DFT results

PBEsol on rescaled r²SCAN geometries gives a freestanding [001]-oriented nanowire, 0.47 nm in diameter, of nickel monosilicide (Pnma) (8 atoms/cell, cell formula Ni4Si4) (remark: this method missed its lab check on elements' work functions) a Φ of 4.68 eV.
r²SCAN with semicore states predicts that an In atom (bonded to 6 O at 2.05 to 2.35 Å) in amorphous oxide with a metal composition of In:Ga:Zn = 4:1:1 (non-defective cell, melt-quench realization 2) (remark: such values missed their lab check, which had only other elements; a learned potential made the glass; the sign means little, as η is near 1) has a C_Q (e²qQ/h) of ¹¹⁵In of -236 MHz.
LAK on r²SCAN geometries gives an O atom (bonded to 1 In, 1 Ga and 2 Zn; 2.92 Å from the defect) at an O vacancy holding one H (charge -1; as H on metal; the missing O was bonded to 3 In and 1 Zn; nearest metals In at 1.7 Å, Zn at 2.0 Å, In at 2.5 Å, In at 2.7 Å and In at 2.8 Å) in low-density amorphous structure of InGaZnO4 at 5.53 grams per cubic centimetre (remark: such values missed their lab check; a learned potential made the glass; it may ionize in a larger cell; metals trap two of the electrons, and in HSE06 such forms are almost never as stable as charge +1) a ¹⁷O quadrupolar coupling constant C_Q of -3.16 MHz.
r²SCAN ΔSCF on r²SCAN+rVV10 geometries predicts that an F atom (bonded to Hf; one of 3 alike) of intact adsorbed HfF4 on dehydrated a-SiO2 surface carrying free OH groups (1.4 per nm²) alongside strained, exposed Si atoms (adsorbed at an areal density of 0.69/nm²) (remark: not checked against measurements; one small patch, and a learned potential made the glass; the surface is metastable, as it has a lower form; partly dissociated, with a bond stretched by over 18%; at best metastable, as a reacted form is lower) has a F 1s binding energy minus that of F bonded to Hf in gaseous HfF4 of -1.69 eV, an initial-state F 1s chemical shift referenced to Hf-bonded F in the free HfF4 molecule of -0.59 eV and a F 1s core-level shift minus its initial-state part, relative to F bonded to Hf in gas-phase HfF4 of -1.10 eV.
PBEsol on HSE06 geometries predicts that a niobium substitutional (Nb_{Si}) in diamond cubic elemental silicon (Fd-3m) (charge 0, spin 1/2, about D2d symmetry, nucleus: Si with 4 Si at 2.35 to 2.36 Å, 3.84 Å from the atom with the most spin, mean of 4 alike) has a ∫(ρ↑ − ρ↓) dV over the atom's Voronoi cell of 0.000 electrons.
rev-vdW-DF2 predicts that an ordered monolayer of the amine C4H11N (R-NH2 → RNH2*, R = butyl) on (-111) face of bare monoclinic HfO2 (4.58 molecules per square nanometre, with 2 in the computational cell) (remark: not checked against measurements) has a monolayer formation energy per molecule from the uncoated substrate and the vapor (negative values favorable) of -1.37 eV and an areal reaction energy ΔE/A (uncoated surface and gas as reference, ΔE < 0 favorable) of -6.3 eV/nm².
B2GP-PLYP-D3(BJ)//ωB97X-D3(BJ) predicts that the electron-attachment-induced cleavage of vapor-phase CCl2Br into neutral CClBr and the atomic chlorine anion (remark: not checked against measurements) has a thermodynamic energy threshold E_thr at 0 K of -0.57 eV.
harmonic transition-state theory on RPBE//rev-vdW-DF2 predicts that SiF3N(CH3)2* → N(CH3)2* + SiF3* on Si-terminated CoSi2(111) (remark: only an estimate, as no saddle converged) has a log10 of the reverse rate constant in s⁻¹ at 300 °C, per site at unit coverages of -4.3 and a log10 of the reaction probability per incident gas molecule at 300 °C of -22.5.
ωB97M-V//ωB97X-D3(BJ) predicts that dissociative electron attachment to gas-phase AsO2(OH) forming OH⁻ and AsO2 (remark: not checked against measurements) has a thermodynamic energy threshold E_thr at 0 K of 1.44 eV.
DD-r²SCAN predicts that a nitrogen-on-boron antisite (N_{B}) in c-boron nitride (energetically preferred configuration in each charge state) (remark: not checked against measurements) has a (+/0) charge transition level above the VBM of 3.29 eV, a linear pressure coefficient of ε(+1/0) − E_VBM of 3 meV/GPa and a pressure coefficient of the (+1/0) transition level relative to the conduction band, as depth below the CBM of 1 meV/GPa.
ωB97M-V/C-PCM//B3LYP-D4 predicts that the reaction of HBr with Al(OH)2(H2O)–SbH2 (model compound for AlSb) that cleaves the Al–Sb linkage in aqueous solution (pathway with the new ligand coordinating to the metal first, 3 additional explicit waters, preformed etchant complex at 1 mol/L) (remark: this method missed its lab check; the change with temperature is unreliable; the metal has fewer neighbors than in many solids, so may react far more easily than its film; the metal may hold too few waters; ωB97M-V's barriers on metals are below measured ones) has a log10 k (Eyring, per bond, k in s⁻¹, 80 °C, 1 M preassociated etchant) of 6.9.
LAK on r²SCAN geometries gives a Ga atom (bonded to 4 O; 2.43 Å from the defect) at interstitial H (charge -1; as a hydroxyl; nearest metals Ga at 2.4 Å, Zn at 2.5 Å, Ga at 2.8 Å, Ga at 2.9 Å and In at 3.0 Å) in amorphous In-Ga-Zn oxide (In:Ga:Zn = 4:2:3) (remark: such values missed their lab check; a learned potential made the glass; it may ionize in a larger cell; metals trap two of the electrons, and in HSE06 such forms are almost never as stable as charge +1; includes a lasting rearrangement of the glass) a ⁷¹Ga QCC (C_Q) of 9.5 MHz.
ωB97X-D3(BJ) predicts that gaseous Se(OH)(OMe) (name: hydroxo(methoxo)selenium) has a charge on the Se atom from Hirshfeld population analysis (HPA) of 0.22 e, a Hirshfeld (stockholder) charge of coordinated OH of -0.10 e and a Hirshfeld (stockholder) charge of coordinated methoxide of -0.12 e.
r²SCAN-D4/SMD//B3LYP-D4 with 12 explicit outer waters predicts that the ionization equilibrium [Ga(C4H4O6)(H2O)4]⁺ ⇌ H⁺ + [Ga(C4H3O6)(H2O)3] + H2O in aqueous media (ligand, in any protonation state: L-tartrate) (remark: the same calculation in ωB97M-V/SMD missed its lab check; the method's mean absolute error on like measurements is 2.6 log units) has an acid dissociation constant (pKa) at 25 °C of 0.9.
B2GP-PLYP-D3(BJ)//ωB97X-D3(BJ) gives gaseous RuO2F (name: fluorodioxoruthenium) (remark: not checked against measurements; the double hybrid and the other functionals disagree; a ground state's spin is unsure; spin-contaminated) an adiabatic ionization energy of 12.01 eV.
HSE06 on r²SCAN geometries predicts that an O atom (bonded to 2 In and 2 Zn at 1.94 to 2.32 Å) in amorphous oxide with a metal composition of In:Ga:Zn = 3:1:2 (non-defective cell, melt-quench realization 7) (remark: such values missed their lab check; a learned potential made the glass) has a ¹⁷O quadrupolar coupling constant C_Q of 2.82 MHz.